DFT results

Compound, Symmetry, Method, Result
hexagonal YVGe3, "P6_3/mmc, hexagonal", DFT-r2SCAN, interband part of Im ε(ω) at a photon energy of 3 eV 26; interband part of Im ε(ω) at a photon energy of 5 eV 11
orthorhombic CaLaNiPd, "Amm2, orthorhombic", DFT-r2SCAN, interband part of Im ε(ω) at a photon energy of 3 eV 11; interband part of Im ε(ω) at a photon energy of 5 eV 4.8
cubic Y3MgO, "Pm-3m, cubic", DFT-r2SCAN, interband part of Im ε(ω) at a photon energy of 0.5 eV 19; interband part of Im ε(ω) at a photon energy of 0.75 eV 28; interband part of Im ε(ω) at a photon energy of 1 eV 26; interband part of Im ε(ω) at a photon energy of 1.25 eV 17; interband part of Im ε(ω) at a photon energy of 1.5 eV 15; interband part of Im ε(ω) at a photon energy of 2 eV 16
hexagonal Zr4InC2As, "P-6m2, hexagonal", DFT-r2SCAN, interband part of Im ε(ω) at a photon energy of 3 eV 12; interband part of Im ε(ω) at a photon energy of 5 eV 9.1
orthorhombic Sc2Ir5Sn, "Pbam, orthorhombic", DFT-r2SCAN, interband part of Im ε(ω) at a photon energy of 3 eV 23; interband part of Im ε(ω) at a photon energy of 5 eV 10
rhombohedral La6CoPdPt2, "R3, rhombohedral", DFT-r2SCAN, interband part of Im ε(ω) at a photon energy of 0.5 eV 70; interband part of Im ε(ω) at a photon energy of 0.75 eV 47; interband part of Im ε(ω) at a photon energy of 1 eV 38; interband part of Im ε(ω) at a photon energy of 1.25 eV 27; interband part of Im ε(ω) at a photon energy of 1.5 eV 23; interband part of Im ε(ω) at a photon energy of 2 eV 17
trigonal ordered Ba0.5Sr0.5ZnGe, "P-3m1, trigonal", DFT-r2SCAN, interband part of Im ε(ω) at a photon energy of 3 eV 11; interband part of Im ε(ω) at a photon energy of 5 eV 7.2
tetragonal YIn8, "I4/mmm, tetragonal", DFT-r2SCAN, interband part of Im ε(ω) at a photon energy of 0.5 eV 208; interband part of Im ε(ω) at a photon energy of 0.75 eV 133; interband part of Im ε(ω) at a photon energy of 1 eV 92; interband part of Im ε(ω) at a photon energy of 1.25 eV 74; interband part of Im ε(ω) at a photon energy of 1.5 eV 49; interband part of Im ε(ω) at a photon energy of 2 eV 23
Hf2TiAu, P4/mmm, DFT-r2SCAN, interband part of Im ε(ω) at a photon energy of 0.5 eV 61; interband part of Im ε(ω) at a photon energy of 0.75 eV 42; interband part of Im ε(ω) at a photon energy of 1 eV 32; interband part of Im ε(ω) at a photon energy of 1.25 eV 33; interband part of Im ε(ω) at a photon energy of 1.5 eV 42; interband part of Im ε(ω) at a photon energy of 2 eV 29
tetragonal Sr2Au3Ga4Sn, "P-4m2, tetragonal", DFT-r2SCAN, interband part of Im ε(ω) at a photon energy of 3 eV 12; interband part of Im ε(ω) at a photon energy of 5 eV 5.0
monoclinic Ir2PtGe4, "C2/m, monoclinic", DFT-r2SCAN, interband part of Im ε(ω) at a photon energy of 0.5 eV 17; interband part of Im ε(ω) at a photon energy of 0.75 eV 14; interband part of Im ε(ω) at a photon energy of 1 eV 15; interband part of Im ε(ω) at a photon energy of 1.25 eV 13; interband part of Im ε(ω) at a photon energy of 1.5 eV 14; interband part of Im ε(ω) at a photon energy of 2 eV 19
HfZrSi, Ima2, DFT-r2SCAN, interband part of Im ε(ω) at a photon energy of 0.5 eV 45; interband part of Im ε(ω) at a photon energy of 0.75 eV 33; interband part of Im ε(ω) at a photon energy of 1 eV 28; interband part of Im ε(ω) at a photon energy of 1.25 eV 25; interband part of Im ε(ω) at a photon energy of 1.5 eV 23; interband part of Im ε(ω) at a photon energy of 2 eV 19
hexagonal Ta4Rh3, "P6/mmm, hexagonal", DFT-r2SCAN, interband part of Im ε(ω) at a photon energy of 0.5 eV 97; interband part of Im ε(ω) at a photon energy of 0.75 eV 62; interband part of Im ε(ω) at a photon energy of 1 eV 51; interband part of Im ε(ω) at a photon energy of 1.25 eV 43; interband part of Im ε(ω) at a photon energy of 1.5 eV 36; interband part of Im ε(ω) at a photon energy of 2 eV 34
tetragonal SrPtAuAl2, "P4/nmm, tetragonal", DFT-r2SCAN, interband part of Im ε(ω) at a photon energy of 3 eV 4.9; interband part of Im ε(ω) at a photon energy of 5 eV 5.3
Rh4Pd, Immm, DFT-r2SCAN, interband part of Im ε(ω) at a photon energy of 0.5 eV 228; interband part of Im ε(ω) at a photon energy of 0.75 eV 98; interband part of Im ε(ω) at a photon energy of 1 eV 67; interband part of Im ε(ω) at a photon energy of 1.25 eV 50; interband part of Im ε(ω) at a photon energy of 1.5 eV 42; interband part of Im ε(ω) at a photon energy of 2 eV 26
hexagonal Cu2SbTe2, "P6_3/mmc, hexagonal", r²SCAN+rVV10, interband part of Im ε(ω) at a photon energy of 0.5 eV 37; interband part of Im ε(ω) at a photon energy of 0.75 eV 56; interband part of Im ε(ω) at a photon energy of 1 eV 42; interband part of Im ε(ω) at a photon energy of 1.25 eV 50; interband part of Im ε(ω) at a photon energy of 1.5 eV 46; interband part of Im ε(ω) at a photon energy of 2 eV 23
orthorhombic Ca2Cu3Ga5, "Ibam, orthorhombic", DFT-r2SCAN, interband part of Im ε(ω) at a photon energy of 0.5 eV 83; interband part of Im ε(ω) at a photon energy of 0.75 eV 38; interband part of Im ε(ω) at a photon energy of 1 eV 24; interband part of Im ε(ω) at a photon energy of 1.25 eV 20; interband part of Im ε(ω) at a photon energy of 1.5 eV 20; interband part of Im ε(ω) at a photon energy of 2 eV 18
tetragonal ScPd15Cu4, "P4/mmm, tetragonal", DFT-r2SCAN, interband part of Im ε(ω) at a photon energy of 3 eV 11; interband part of Im ε(ω) at a photon energy of 5 eV 6.2
Ca2Ir2ZnAl, Ibam, DFT-r2SCAN, interband part of Im ε(ω) at a photon energy of 0.5 eV 53; interband part of Im ε(ω) at a photon energy of 0.75 eV 44; interband part of Im ε(ω) at a photon energy of 1 eV 38; interband part of Im ε(ω) at a photon energy of 1.25 eV 27; interband part of Im ε(ω) at a photon energy of 1.5 eV 25; interband part of Im ε(ω) at a photon energy of 2 eV 21
PdAu2Sn6, C2/m, DFT-r2SCAN, interband part of Im ε(ω) at a photon energy of 0.5 eV 84; interband part of Im ε(ω) at a photon energy of 0.75 eV 57; interband part of Im ε(ω) at a photon energy of 1 eV 51; interband part of Im ε(ω) at a photon energy of 1.25 eV 42; interband part of Im ε(ω) at a photon energy of 1.5 eV 34; interband part of Im ε(ω) at a photon energy of 2 eV 31
monoclinic La6Rh2IrTe3, "C2/m, monoclinic", r²SCAN+rVV10, interband part of Im ε(ω) at a photon energy of 3 eV 14; interband part of Im ε(ω) at a photon energy of 5 eV 9.5
Sc5CuAg4, P4/mmm, DFT-r2SCAN, interband part of Im ε(ω) at a photon energy of 3 eV 7.9; interband part of Im ε(ω) at a photon energy of 5 eV 6.3
orthorhombic La2PdPtSn4, "Amm2, orthorhombic", DFT-r2SCAN, interband part of Im ε(ω) at a photon energy of 0.5 eV 40; interband part of Im ε(ω) at a photon energy of 0.75 eV 31; interband part of Im ε(ω) at a photon energy of 1 eV 25; interband part of Im ε(ω) at a photon energy of 1.25 eV 20; interband part of Im ε(ω) at a photon energy of 1.5 eV 20; interband part of Im ε(ω) at a photon energy of 2 eV 17
TiZn13, C2/m, DFT-r2SCAN, interband part of Im ε(ω) at a photon energy of 0.5 eV 121; interband part of Im ε(ω) at a photon energy of 0.75 eV 86; interband part of Im ε(ω) at a photon energy of 1 eV 61; interband part of Im ε(ω) at a photon energy of 1.25 eV 48; interband part of Im ε(ω) at a photon energy of 1.5 eV 38; interband part of Im ε(ω) at a photon energy of 2 eV 29